Relaxed structures from a DFT study of Al on In's site at the In core of the 30° Shockley partial in InP (F-43m)

They can include metastable forms and reference structures, such as a clean host or a free molecule. Learned potentials proposed many of the starting structures, and made any amorphous part.

The defect in the dipole's cell (AlIn287P288), relaxed in r2SCAN:
576
Lattice="22.3452 -20.4671 0.9988 21.172 20.4671 -0.9253 0 0 16.707" pbc="T T T"
P 13.006 9.794 -0.405
In 27.549 7.217 -0.253
P 27.514 9.774 -0.254
In 15.433 10.642 -0.277
In 29.91 10.637 -0.338
P 15.461 13.206 -0.254
P 17.894 6.39 -0.226
P 25.143 6.373 -0.193
In 20.314 7.228 -0.19
P 20.284 9.784 -0.204
In 22.698 10.629 -0.2
P 22.698 13.185 -0.159
In 17.888 14.047 -0.171
In 25.105 14.035 -0.194
In 25.219 3.818 -0.134
P 17.96 16.605 -0.076
P 25.129 16.59 -0.11
In 20.384 17.472 -0.053
In 15.86 0.443 0.036
In 22.944 0.414 0.025
P 13.523 -0.48 0.142
In 28.007 -2.973 0.234
In 13.549 -3.036 0.296
P 30.532 -7.223 0.391
P 32.981 -3.733 0.365
In 11.177 -6.571 0.488
In 32.951 -6.314 0.481
P 11.227 -4.054 0.498
P 8.738 -7.287 0.624
In 6.346 -3.008 0.743
In 35.419 -2.922 0.855
P 6.392 -0.444 0.876
In 4.057 0.469 0.998
P 42.945 -0.436 1.1
In 40.545 0.426 1.164
P 4.407 3.004 1.25
P 35.621 -0.395 1.295
In 6.858 3.834 1.308
P 6.922 6.391 1.423
In 35.925 3.885 1.524
P 9.976 -0.639 1.635
P 35.97 6.436 1.563
In 9.36 7.209 1.617
P 11.893 2.922 1.719
P 33.522 3.121 1.689
In 31.155 7.266 1.695
P 31.135 9.817 1.729
In 11.795 10.677 1.664
In 14.303 3.828 1.845
P 14.244 6.385 1.764
P 28.766 6.381 1.826
P 16.651 9.793 1.823
In 26.312 10.625 1.842
In 28.833 3.82 1.886
P 21.525 6.377 1.906
In 16.668 7.234 1.852
In 23.937 7.222 1.896
P 23.904 9.779 1.886
In 19.073 10.636 1.882
P 19.089 13.194 1.922
P 26.305 13.181 1.879
In 21.504 14.046 1.938
P 31.269 -0.454 1.973
P 19.184 2.977 1.955
P 26.432 2.968 1.955
In 21.598 3.822 1.97
P 21.562 16.605 2.032
In 23.974 17.469 2.004
P 24.189 -0.44 2.106
In 12.245 0.41 2.145
In 19.35 0.427 2.135
In 26.594 0.415 2.063
P 16.948 -0.427 2.186
P 19.524 -17.483 2.3
In 21.931 -16.62 2.253
P 22.004 -14.061 2.338
In 24.419 -13.21 2.343
In 21.998 -6.391 2.34
P 21.933 -3.835 2.263
In 17.103 -2.981 2.301
In 24.348 -2.991 2.27
In 33.511 0.657 2.343
In 17.199 -13.193 2.402
P 24.445 -10.651 2.373
P 17.203 -10.638 2.43
In 19.611 -9.793 2.378
In 26.866 -9.806 2.418
P 19.586 -7.237 2.36
P 26.858 -7.247 2.386
P 14.71 -3.849 2.411
P 29.236 -3.837 2.356
In 31.657 -2.95 2.392
In 14.753 -6.407 2.45
In 29.28 -6.394 2.461
In 9.963 -3.105 2.481
P 31.727 -10.683 2.561
In 12.376 -9.826 2.569
P 12.358 -7.274 2.612
P 34.163 -7.214 2.598
In 7.534 -6.44 2.721
In 36.597 -6.396 2.83
P 7.56 -3.887 2.78
In 7.823 0.429 2.807
P 36.658 -3.838 2.925
In 39.103 -3.007 3.023
P 2.966 -0.438 3.104
P 39.368 -0.459 3.245
In 0.574 0.435 3.163
In 36.979 0.375 3.363
P 8.134 2.929 3.38
P 37.097 2.96 3.577
In 10.592 3.726 3.747
P 10.584 6.31 3.728
In 34.775 7.266 3.669
In 32.381 3.983 3.806
P 32.347 6.511 3.797
In 13 7.216 3.834
P 13.005 9.79 3.772
In 29.931 10.646 3.831
In 27.561 7.232 3.917
P 27.527 9.789 3.92
In 15.43 10.641 3.904
P 15.453 13.204 3.932
P 15.527 2.971 3.971
P 30.037 2.965 3.964
In 17.954 3.82 4.028
In 25.223 3.82 4.038
P 17.887 6.378 3.952
P 25.155 6.377 3.979
In 20.308 7.224 3.988
P 20.285 9.782 3.972
In 22.7 10.634 3.977
P 22.713 13.194 4.016
In 17.878 14.044 4.014
In 25.123 14.051 3.981
In 30.125 0.385 4.104
P 22.819 2.97 4.064
P 17.94 16.602 4.119
P 25.188 16.614 4.064
In 20.36 17.465 4.131
P 27.734 -0.453 4.197
P 20.589 -0.436 4.208
In 15.663 0.426 4.238
In 22.986 0.418 4.188
P 23.126 -17.474 4.34
In 25.547 -16.613 4.344
In 20.724 -2.988 4.347
In 18.315 -16.629 4.401
P 25.627 -14.056 4.436
In 20.796 -13.209 4.433
P 23.209 -7.243 4.437
P 18.321 -3.839 4.382
P 25.566 -3.846 4.379
In 27.986 -2.995 4.419
P 13.223 -0.436 4.371
P 18.389 -14.065 4.477
In 28.052 -13.209 4.502
P 20.813 -10.649 4.465
P 28.091 -10.647 4.518
In 16.002 -9.8 4.53
In 23.227 -9.8 4.459
P 15.977 -7.247 4.522
In 18.38 -6.394 4.451
In 25.629 -6.402 4.463
P 32.99 -3.728 4.542
In 13.477 -2.988 4.478
P 13.603 -10.657 4.626
In 30.519 -9.795 4.63
P 30.534 -7.222 4.568
In 11.115 -6.364 4.673
In 32.953 -6.311 4.659
P 11.059 -3.771 4.691
P 8.735 -7.265 4.798
In 6.433 -3.001 4.911
In 35.455 -2.967 5.026
P 6.733 -0.44 5
In 4.285 0.427 5.14
In 33.594 0.652 5.14
P 42.876 -0.442 5.298
In 40.485 0.429 5.383
P 4.443 2.982 5.415
P 35.839 -0.47 5.496
In 6.882 3.816 5.465
P 6.932 6.379 5.586
In 35.952 3.893 5.684
P 35.978 6.443 5.746
In 9.363 7.207 5.787
In 11.794 10.677 5.84
P 11.841 2.887 5.927
P 33.564 3.103 5.866
P 14.229 6.362 5.946
In 31.144 7.289 5.907
P 31.13 9.834 5.916
In 14.274 3.797 6.034
In 28.818 3.828 6.032
P 28.759 6.388 6.002
In 16.657 7.22 6.028
P 16.647 9.782 6
In 26.312 10.618 6.017
P 19.192 2.976 6.128
P 26.421 2.968 6.132
In 21.605 3.821 6.144
P 21.528 6.376 6.079
In 23.941 7.219 6.068
P 23.904 9.775 6.061
In 19.07 10.629 6.058
P 19.092 13.187 6.095
P 26.299 13.173 6.06
In 21.507 14.045 6.11
P 31.468 -0.383 6.181
P 21.571 16.604 6.198
In 23.98 17.477 6.162
P 16.973 -0.435 6.283
P 24.155 -0.445 6.304
In 19.369 0.426 6.269
In 26.547 0.414 6.277
In 21.919 -16.616 6.434
P 19.509 -17.48 6.481
P 21.999 -14.058 6.516
In 24.413 -13.2 6.522
P 19.582 -7.236 6.545
In 21.995 -6.394 6.523
P 14.712 -3.857 6.537
P 21.927 -3.838 6.451
P 29.26 -3.816 6.53
In 17.104 -2.988 6.457
In 24.34 -2.995 6.453
In 17.207 -13.19 6.579
P 17.204 -10.635 6.615
P 24.446 -10.642 6.55
In 19.612 -9.792 6.56
In 26.869 -9.797 6.598
P 26.867 -7.237 6.563
In 14.759 -6.413 6.608
In 29.291 -6.378 6.636
In 31.682 -2.907 6.57
In 12.103 0.402 6.566
P 31.728 -10.686 6.736
In 12.376 -9.827 6.706
P 12.361 -7.278 6.702
P 34.16 -7.217 6.777
In 7.529 -6.458 6.908
In 9.927 -3.105 6.92
In 36.592 -6.396 7.022
P 7.529 -3.909 7
P 36.64 -3.84 7.136
In 39.079 -2.99 7.213
P 2.998 -0.427 7.196
In 7.68 0.446 7.233
In 0.6 0.435 7.287
P 39.296 -0.438 7.472
In 36.899 0.453 7.631
P 8.09 2.965 7.582
P 9.931 -0.63 7.744
P 37.095 3.009 7.77
In 34.762 7.279 7.845
In 10.56 3.746 7.943
P 10.575 6.324 7.908
P 13.006 9.792 7.948
In 32.372 3.888 7.968
P 32.357 6.446 7.968
In 12.996 7.22 8.011
In 29.912 10.635 8.018
P 15.556 2.976 8.143
P 30.001 3 8.131
P 17.895 6.39 8.127
In 27.551 7.217 8.099
P 20.285 9.783 8.148
P 27.514 9.773 8.099
In 15.433 10.639 8.082
P 15.462 13.201 8.112
In 30.195 0.454 8.222
P 22.813 2.967 8.246
In 17.97 3.838 8.198
In 25.22 3.816 8.219
P 25.144 6.372 8.16
In 20.315 7.227 8.163
In 22.699 10.628 8.153
P 22.699 13.185 8.194
In 17.888 14.046 8.186
In 25.105 14.034 8.158
P 25.13 16.59 8.243
P 27.797 -0.433 8.349
P 17.959 16.604 8.283
In 20.383 17.471 8.304
P 20.541 -0.431 8.396
In 15.861 0.442 8.389
In 22.948 0.413 8.381
P 23.136 -17.475 8.506
In 25.558 -16.615 8.503
In 20.705 -2.984 8.526
P 13.523 -0.48 8.495
In 18.325 -16.62 8.589
P 25.631 -14.058 8.602
In 20.799 -13.206 8.613
P 20.819 -10.647 8.643
In 23.232 -9.798 8.638
P 23.216 -7.24 8.614
In 18.365 -6.389 8.631
In 25.635 -6.394 8.639
P 18.297 -3.832 8.562
P 25.578 -3.838 8.553
In 13.55 -3.036 8.65
In 27.998 -2.979 8.588
P 18.393 -14.059 8.657
In 28.059 -13.222 8.669
P 28.091 -10.657 8.692
In 15.986 -9.795 8.708
P 15.957 -7.238 8.703
P 30.529 -7.228 8.745
P 32.975 -3.739 8.722
P 13.576 -10.631 8.804
In 30.517 -9.801 8.805
In 11.178 -6.571 8.842
In 32.948 -6.317 8.837
P 11.228 -4.054 8.851
P 8.739 -7.289 8.978
In 6.347 -3.009 9.095
In 35.412 -2.911 9.212
P 6.392 -0.445 9.23
In 4.058 0.468 9.352
P 42.946 -0.438 9.464
In 40.546 0.422 9.538
P 4.407 3.003 9.603
P 35.58 -0.382 9.654
In 6.859 3.834 9.662
P 6.922 6.391 9.777
In 35.917 3.884 9.88
P 35.969 6.436 9.916
P 9.976 -0.639 9.988
In 9.36 7.209 9.972
In 11.796 10.677 10.018
P 11.893 2.922 10.073
P 33.525 3.094 10.053
P 14.244 6.385 10.118
In 31.153 7.272 10.065
P 31.134 9.821 10.09
In 14.303 3.828 10.198
In 28.825 3.827 10.24
P 28.763 6.386 10.183
In 16.669 7.232 10.206
In 23.937 7.222 10.248
P 16.653 9.79 10.179
P 23.904 9.779 10.238
In 19.075 10.634 10.236
In 26.313 10.625 10.195
P 26.306 13.181 10.232
P 31.281 -0.447 10.344
P 19.184 2.976 10.308
P 26.428 2.968 10.312
In 21.598 3.822 10.323
P 21.525 6.377 10.258
P 19.092 13.192 10.275
In 21.507 14.045 10.292
In 26.593 0.414 10.433
P 21.566 16.603 10.386
In 23.976 17.468 10.357
P 16.948 -0.427 10.54
P 24.188 -0.44 10.468
In 12.245 0.41 10.498
In 19.35 0.427 10.489
In 21.934 -16.62 10.608
P 21.932 -3.836 10.619
In 24.347 -2.991 10.626
P 19.528 -17.485 10.657
P 22.004 -14.062 10.693
In 24.419 -13.211 10.698
P 24.444 -10.652 10.728
In 19.61 -9.793 10.732
P 19.586 -7.237 10.714
P 26.856 -7.248 10.739
In 21.998 -6.391 10.695
P 29.231 -3.84 10.709
In 17.104 -2.981 10.655
In 31.647 -2.945 10.742
In 17.199 -13.194 10.754
P 17.202 -10.639 10.783
In 26.865 -9.807 10.772
In 14.753 -6.406 10.805
In 29.278 -6.395 10.812
P 14.71 -3.849 10.765
In 9.963 -3.104 10.834
P 31.728 -10.683 10.916
In 12.376 -9.824 10.924
In 33.509 0.657 10.861
P 12.358 -7.272 10.967
P 34.163 -7.216 10.952
In 7.534 -6.439 11.074
P 7.56 -3.887 11.133
In 36.593 -6.383 11.188
In 7.824 0.429 11.16
P 36.647 -3.821 11.289
In 39.098 -3.005 11.378
P 2.97 -0.439 11.459
In 0.58 0.436 11.52
P 39.336 -0.455 11.612
In 36.939 0.379 11.72
P 8.135 2.929 11.733
P 37.103 2.96 11.925
In 34.774 7.263 12.022
In 10.593 3.727 12.1
P 10.585 6.311 12.082
P 13.006 9.79 12.126
In 32.386 3.963 12.156
P 32.35 6.494 12.161
In 13.001 7.217 12.188
In 29.928 10.652 12.188
P 15.526 2.971 12.325
P 30.032 2.974 12.316
P 17.887 6.376 12.306
P 25.151 6.379 12.334
In 20.308 7.223 12.342
In 27.556 7.235 12.272
P 20.286 9.781 12.325
P 27.525 9.792 12.275
In 15.43 10.643 12.257
In 22.701 10.633 12.33
P 15.455 13.207 12.284
In 25.125 14.05 12.335
P 22.816 2.97 12.419
In 17.954 3.819 12.381
In 25.219 3.822 12.392
P 22.715 13.193 12.369
In 17.881 14.044 12.366
P 25.19 16.613 12.418
In 22.982 0.419 12.544
In 30.15 0.399 12.463
P 17.943 16.601 12.469
In 20.363 17.465 12.483
P 20.586 -0.437 12.563
P 27.757 -0.444 12.563
In 15.662 0.426 12.591
P 23.13 -17.474 12.695
In 25.55 -16.612 12.698
P 18.32 -3.841 12.736
P 25.571 -3.842 12.734
In 20.723 -2.989 12.702
P 13.222 -0.436 12.724
In 18.32 -16.627 12.753
P 18.387 -14.065 12.831
P 25.628 -14.054 12.79
In 20.795 -13.208 12.787
P 20.813 -10.648 12.819
In 23.228 -9.798 12.813
P 23.211 -7.241 12.791
In 18.379 -6.396 12.805
In 25.632 -6.398 12.818
In 13.476 -2.987 12.832
In 27.992 -2.988 12.773
In 28.053 -13.207 12.857
P 28.091 -10.645 12.872
In 16.001 -9.803 12.883
P 15.976 -7.25 12.876
P 30.533 -7.22 12.921
P 32.983 -3.733 12.886
P 13.602 -10.661 12.98
In 30.519 -9.793 12.984
In 11.115 -6.362 13.028
In 32.953 -6.314 13.011
P 11.059 -3.769 13.045
P 8.734 -7.261 13.153
In 6.434 -3 13.264
In 35.424 -2.924 13.373
P 6.737 -0.44 13.354
In 4.291 0.428 13.494
P 42.874 -0.442 13.65
Al 33.585 0.68 13.577
In 40.485 0.432 13.73
P 35.678 -0.389 13.844
P 4.445 2.982 13.769
In 6.883 3.818 13.819
P 6.934 6.38 13.939
In 35.937 3.862 14.027
P 35.964 6.416 14.097
In 9.365 7.209 14.14
P 33.563 2.982 14.192
In 11.796 10.68 14.193
P 11.841 2.887 14.28
P 14.23 6.362 14.299
In 31.142 7.289 14.259
P 31.129 9.834 14.27
In 14.274 3.797 14.387
In 28.814 3.832 14.384
P 21.527 6.376 14.434
P 28.756 6.391 14.356
In 16.657 7.22 14.381
In 23.939 7.22 14.422
P 16.648 9.782 14.351
P 23.902 9.776 14.415
In 19.071 10.628 14.411
In 26.311 10.619 14.372
P 19.094 13.187 14.448
P 26.299 13.174 14.415
P 31.589 -0.325 14.505
P 19.191 2.976 14.482
P 26.418 2.97 14.486
In 21.603 3.821 14.499
In 21.509 14.045 14.463
In 23.982 17.477 14.515
P 16.97 -0.436 14.636
In 19.365 0.426 14.623
In 26.546 0.416 14.629
P 21.573 16.603 14.551
P 24.155 -0.445 14.658
P 19.512 -17.478 14.835
In 21.922 -16.614 14.788
P 21.928 -3.839 14.805
In 17.103 -2.989 14.811
In 24.342 -2.995 14.807
P 22.001 -14.055 14.87
In 17.195 -13.204 14.932
In 24.415 -13.195 14.875
P 24.451 -10.637 14.904
In 19.607 -9.798 14.913
P 19.581 -7.241 14.899
P 26.878 -7.224 14.916
In 21.994 -6.395 14.876
P 14.711 -3.858 14.891
P 29.284 -3.789 14.882
In 31.71 -2.873 14.913
In 12.103 0.403 14.92
P 17.198 -10.647 14.968
In 26.874 -9.788 14.951
In 14.759 -6.414 14.962
In 29.304 -6.358 14.989
P 31.73 -10.683 15.089
In 12.376 -9.829 15.06
P 12.36 -7.279 15.055
P 34.162 -7.213 15.129
In 7.528 -6.455 15.262
In 9.927 -3.104 15.274
In 36.591 -6.379 15.364
P 7.528 -3.906 15.355
P 36.636 -3.816 15.467
P 3.001 -0.427 15.547
In 39.082 -2.988 15.56
In 0.604 0.437 15.635
In 7.681 0.446 15.588
P 39.278 -0.435 15.807
In 36.879 0.454 15.949
P 8.09 2.966 15.936
P 9.932 -0.63 16.099
P 37.092 3.007 16.119
In 34.762 7.272 16.196
In 10.561 3.746 16.297
In 32.383 3.864 16.284
P 10.576 6.325 16.261
P 32.361 6.425 16.305
In 12.997 7.221 16.365
In 30.221 0.456 16.54
P 15.556 2.976 16.497
P 30.005 2.999 16.476
P 22.812 2.967 16.599
In 17.969 3.838 16.553
P 20.538 -0.432 16.748
P 27.818 -0.428 16.688
P 23.137 -17.474 16.859
In 18.322 -16.618 16.939
In 25.56 -16.613 16.856
P 18.296 -3.833 16.915
P 25.586 -3.834 16.906
In 20.704 -2.984 16.879
P 18.39 -14.059 17.01
P 25.632 -14.056 16.955
In 20.797 -13.205 16.966
In 28.06 -13.219 17.022
P 28.093 -10.653 17.045
P 20.819 -10.646 16.996
In 23.233 -9.796 16.991
P 23.22 -7.238 16.967
In 18.364 -6.391 16.984
In 25.639 -6.391 16.991
In 15.985 -9.799 17.06
P 15.956 -7.241 17.056
P 13.575 -10.637 17.155
In 30.519 -9.797 17.157
